{"compound": "Ag3Po", "space_group": "Pmmn, no. 59", "system": "(010) face, slab: large", "method": "the study of adsorption in BEEF-vdW (on RPBE's structures)", "BEEF-vdW ensemble uncertainty in the S adsorption energy [eV]": 0.17}